{"compound": "wurtzite GaN", "space_group": "P63mc", "system": "Ca on Ga's site next to Fe on Ga's site, charge -1, spin 5/2, about Cs symmetry, nucleus: Ga with 4 N at 1.89 to 1.97 Å, 3.29 Å from the atom with the most spin, mean of 2 alike", "method": "r2SCAN on HSE06 geometries", "e²qQ/h for ⁶⁹Ga [MHz]": -10.9, "Voronoi atomic spin population ρ [electrons]": 0.009}